1. InCdIrSr₂ (Cm, monoclinic): HSE12s volume per atom 29.2 Å3/atom
2. orthorhombic SnTi₃: r²SCAN volume per atom 17.8 Å3/atom
3. NiCo (P-6m2, hexagonal): PBEsol volume per atom 10.4 Å3/atom
4. In₂Sc₃Mg (P-3m1, trigonal): r2SCAN+D3(BJ) volume per atom 21.9 Å3/atom